{"compound": "clean (0001) facet of Ru", "system": "reaction AlCl3 → AlCl2* + Cl*, 1.01 nm² cell", "method": "RPBE//r²SCAN+rVV10", "remark": "not checked against measurements", "ΔE, separated reactants → adsorbed products [eV]": -1.25}
{"compound": "0.5 ML O/Mo(110) in the (2×1) phase with O in threefold hollows", "system": "reaction HfCl4 → HfCl3* + Cl* (dissociative adsorption), 1.12 nm² cell", "method": "rev-vdW-DF2//r²SCAN+rVV10", "remark": "not checked against measurements; other bonds change too", "energy change on going from the separated reactants to the product [eV]": -2.34}
{"compound": "the reaction CH3C(CH3)O* → CH3CCH3* + O* on Al-terminated γ-TiAl(110)", "method": "RPBE//rev-vdW-DF2", "remark": "not checked against measurements", "reaction energy relative to isolated adsorbed species, without coadsorbate interactions [eV]": -0.92}
{"compound": "amorphous Al₂O₃ surface bearing 7.2 OH groups per nm²", "system": "reaction InCp → In* + C5H5* (InCp = (cyclopentadienyl)indium), 1.11 nm² cell", "method": "HSE06-D3(BJ)//r²SCAN+rVV10", "remark": "not checked against measurements; one patch of a glass that a learned potential made; other bonds change too; the slab has a lower form", "ΔE, separated reactants → adsorbed products [eV]": -0.17}